| crystal | space group | case | method | remark | result |
|---|---|---|---|---|---|
| Cd3Be5S4Se4 | P3m1 | at 12 GPa | MACE-MPA-0 (machine-learned potential) | - | atomic volume 17.3 Å3/atom |
| Mg2VO3 | Immm | - | DFT-HSE06 | - | maximum distance from O to its first-shell neighbors 2.157 Å |
| Mg2Cd2HgTe5 | Cm | - | DFT (LDA) | - | electron effective mass 0.08 m0 |
| Ta2NbVC3 | Cm | - | PET-OMat-S (machine-learned potential) | - | lowest Γ-point phonon frequency excluding acoustic modes (imaginary reported as negative) 137.6 cm⁻¹ |
| NaGaTe2 | Cccm | - | mBJ | - | electron effective mass 0.51 m0 |
| MgY2 | I4/mmm | using the MgLa2 cell parameters | mBEEF | - | density of states N(E) averaged over approximately EF ± 0.2 eV 1.309 states/eV per atom; mean Fermi speed 2.051 10⁵ m/s |
| LiYbAu2P2 | P-3m1 | - | DFT-PBEsol | - | atomic volume 17.3 Å3/atom |
| AgMnTiS4 | Imma | - | DFT-PBEsol | - | bulk modulus 78 GPa |
| BaVAsO6 | P-31m | - | DFT-PBEsol | - | electron effective mass 1.59 m0 |
| SrPb2SnTe3S | Pm | -2% uniaxial strain parallel to [100] | DFT-PBEsol | - | theoretical lowest direct bandgap 0.631 eV |
| MnWC2 | P6_3/mmc | using the MnWN2 cell parameters | DFT-r2SCAN | doubtful | DOS spin polarization near EF 88.58 %; orbital contribution to the magnetic moment of the most magnetic element -0.009 Bohr magnetons |
| D022 NbAl3 | I4/mmm | -1% biaxial strain in the (110) plane | DFT-HSE06 | - | density of states N(E) averaged over approximately EF ± 0.2 eV 0.115 states/eV per atom; E(ε) − E(0) 3.557 meV/atom; direction-averaged in-plane stress σip (positive for tension) -3.704 GPa |
| SrMg4Ge3 | P4/mmm | - | MS-PBEl | - | E_f -0.38 eV/atom |
| HgZnSSe | P6_3mc | - | DFT-PBEsol | - | atomic volume 23.9 Å3/atom |
| GeSc2S4 | C2/m | - | vdW-DF-cx | - | theoretical lowest direct bandgap 1.078 eV |
| Lu2CuN3 | Immm | using the La2CuN3 cell parameters | DFT-HSE06 | - | theoretical energy band gap 0.00 eV |